Computed values

NiMg2Na2H6 (space group Pnma) / r²SCAN / formation energy -0.30 eV/atom